Crystal, Case, Functional, Remark, Result
clean Ge(001) 2×1, "reaction GeH4(g) → GeH3* + H* (dissociative adsorption; GeH3 goes to the P atom and H to the Ge atom) at the two atoms of one dimer (bare Ge and bare P), lateral cell area of 2.56 nm²", rev-vdW-DF2//r2SCAN+rVV10, not checked against measurements, adsorption energy before reaction (negative if bound) -0.27 eV; reaction energy (from the separated reactants to the product) -1.13 eV
gaseous Co(CO)(NO), name: carbonyl(nitrosyl)cobalt, B2GP-PLYP-D3(BJ)//ωB97X-D3(BJ), "not a one-electron transition, so may not be a spectrum's first strong band", vertical ionization energy 7.39 eV